First-principles data

At the RPBE at r²SCAN's lattice level, N on O's site next to S on O's site in monoclinic HfO2 in P21/c (charge +1, at a 3-fold site of O, C1 symmetry) shows a length of the defect's N-S bond of 1.738 Å.